First-principles data

Compound  Space group  Case  measured  Theory  Result
ordered Sn0.75Ge0.25O2  Immm  +1% biaxial strain in the (100) plane  -  r2SCAN  lattice constant a 6.214 Å; lattice constant b 6.686 Å; lattice constant c 6.699 Å; density 6.644 g/cm³; mean distance to the nearest neighbour 1.974 Å; shortest distance from Ge to its first shell of neighbours 1.913 Å
ordered LiTa0.5Nb0.5O3  R-3  +2% biaxial strain in the (0001) plane  -  PBEsol  lattice constant a 5.265 Å; lattice constant c 13.53 Å; density 5.886 g/cm³; mean distance to the nearest neighbour 1.999 Å; shortest distance from Ta to its first shell of neighbours 1.988 Å; longest distance from Ta to its first shell of neighbours 1.988 Å
ZrCo6Ge6  P6/mmm  +3% biaxial strain in the (0001) plane  unstrained ZrCo6Ge6 (P6/mmm): a = 5.061, c = 7.808 Å (single crystal, X-ray diffraction), density 8.45 g/cm³  PBE  lattice constant a 5.219 Å; lattice constant c 7.647 Å; density 8.106 g/cm³; mean distance to the nearest neighbour 2.448 Å; shortest distance from Co to its first shell of neighbours 2.432 Å; longest distance from Co to its first shell of neighbours 2.699 Å
Si2CGe  P-6m2  at 3 GPa  -  rVV10  lattice constant a 3.625 Å; lattice constant c 6.836 Å; density 3.006 g/cm³; mean distance to the nearest neighbour 2.093 Å; shortest distance from Ge to its first shell of neighbours 2.093 Å; longest distance from Ge to its first shell of neighbours 2.093 Å
GeSi2N4  Cc  -  -  PBE  lattice constant a 6.600 Å; lattice constant b 9.424 Å; lattice constant c 5.741 Å; density 4.196 g/cm³; mean distance to the nearest neighbour 1.768 Å; β of the conventional cell 125.0 °
ordered Sn0.6Ge0.3Si0.1  R3m  +1.6% biaxial strain in the (0001) plane  -  PBE  lattice constant a 4.504 Å; lattice constant c 54.28 Å; density 5.006 g/cm³; mean distance to the nearest neighbour 2.697 Å; shortest distance from Sn to its first shell of neighbours 2.626 Å; longest distance from Sn to its first shell of neighbours 2.876 Å
Fe2CoNi  I-4m2  -  -  PBEsol  lattice constant a 3.468 Å; lattice constant c 7.196 Å; density 8.801 g/cm³; mean distance to the nearest neighbour 2.452 Å
Hf2Ag  I4/mmm  at 3 GPa  -  PBEsol  lattice constant a 3.154 Å; lattice constant c 11.69 Å; density 13.28 g/cm³; mean distance to the nearest neighbour 2.942 Å; shortest distance from Ag to its first shell of neighbours 2.942 Å; longest distance from Ag to its first shell of neighbours 3.154 Å
MnCoPtNi5  Pmmm  -1.5% biaxial strain in the (001) plane  -  PBE  lattice constant a 3.596 Å; lattice constant b 5.011 Å; lattice constant c 5.166 Å; density 10.75 g/cm³; mean distance to the nearest neighbour 2.495 Å; shortest distance from Ni to its first shell of neighbours 2.485 Å
HfTa3  Cmmm  -3% uniaxial strain along [001]  -  PBEsol  lattice constant a 3.363 Å; lattice constant b 4.747 Å; lattice constant c 9.181 Å; density 16.35 g/cm³; mean distance to the nearest neighbour 2.805 Å; shortest distance from Ta to its first shell of neighbours 2.770 Å
TaW  Cmmm  -  -  PBE  lattice constant a 3.240 Å; lattice constant b 4.616 Å; lattice constant c 4.558 Å; density 17.77 g/cm³; mean distance to the nearest neighbour 2.796 Å; shortest distance from W to another atom 2.796 Å
delta2-molybdenum mononitride  -  -  MoN (hexagonal): density 9.2 g/cm³ (298 K)  PBE  lattice constant a 2.854 Å; lattice constant c 5.684 Å; density 9.108 g/cm³; mean distance to the nearest neighbour 2.176 Å